Within r2SCAN-L, B2 La1 Mo2 N1 in I4/mmm, No. 139 is found to have a density of states within about 0.2 eV of the Fermi level of 0.342 states/eV per atom.